DFT results

At the HSE03 level, VCo [Pm-3m] shows a density of states within about 0.2 eV of the Fermi level of 0.307 states/eV per atom, a spin polarisation near the Fermi level of 57.12 % and a largest spin moment on one atom of 1.793 μB.